DFT results

## Cs4ZnSb2 (R-3m)
PET-MAD-S 1.6 (machine-learned potential) results
elastic stiffness c44: 4.12 GPa
polycrystalline Poisson's ratio ν (Hill average): 0.285
longitudinal wave speed c_L in a polycrystal: 2.130 km s⁻¹
shear sound speed (polycrystalline): 1.167 km s⁻¹
Debye temperature Θ_D from the average sound velocity: 102.9 K